formula; case; theory; remark; result
amorphous ternary oxide containing indium and gallium in a mole ratio of 1 to 2; "Ga atom (neighbours O at 1.86, 1.93, 2.05 and 2.11 Å; H at 1.56 Å; nearest metal Ga at 3.02 Å; 1.56 Å from the defect) at an O vacancy holding one H (charge -1; as H on metal; the missing O was bonded to 1 In and 2 Ga; nearest metals Ga at 1.6 Å, In at 1.7 Å, Ga at 2.1 Å, Ga at 3.2 Å and Ga at 3.8 Å)"; LAK on r²SCAN geometries; "such values missed their lab check; a learned potential made the glass; metals trap two of the electrons, and in HSE06 such forms are almost never as stable as charge +1"; "⁷¹Ga quadrupolar coupling constant C_Q -33.3 MHz; asymmetry parameter η of the electric field gradient tensor 0.14"
amorphous Ga-Zn oxide (Ga:Zn = 5:1); "Ga atom (bonded to 4 O; 3.33 Å from the defect) at an O vacancy holding one H (charge -1; as H on metal; the missing O was bonded to 2 Ga and 1 Zn; nearest metals Ga at 1.4 Å, Ga at 1.8 Å, Zn at 2.8 Å, Ga at 3.2 Å and Ga at 3.3 Å)"; LAK on r²SCAN geometries; "such values missed their lab check; a learned potential made the glass; metals trap two of the electrons; the sign means little, as η is near 1"; ⁷¹Ga quadrupolar coupling constant C_Q -17.2 MHz